{"formula": "InGaZnO4 in the amorphous phase", "case": "O atom (bonded to 2 Ga and 2 Zn; 3.42 Å from the defect) at an O vacancy holding two H (charge +2; as one H on metal and a hydroxyl; the missing O was bonded to 2 Ga and 1 Zn; nearest metals Ga at 2.0 Å, Zn at 2.1 Å, Ga at 2.5 Å, Ga at 3.1 Å and In at 3.4 Å)", "xc": "r2SCAN", "remark": "such values missed their lab check; a learned potential made the glass", "¹⁷O quadrupole coupling constant (C_Q) [MHz]": 3.23, "electric-field-gradient (EFG) asymmetry η": 0.44}